| Formula | System | Functional | Remark | Infrared band strength per cell, summed over the two in-plane axes [km/mol] |
|---|---|---|---|---|
| α-cristobalite SiO$_{2}$(101) surface with 4.9 single silanol groups per nm² | band of the bend of OH bonded to Si (mixed with the Si-O stretch of OH bonded to Si; one mode per cell) at the reacting site before the step O-HfCl3* + H2S → O-HfCl2(SH)* + HCl (earlier: HfCl4 binds at O-H and loses Cl as HCl), 1.6 nm² cell | DFT (PBEsol) | not checked against measurements; rough, from few k-points | 210 |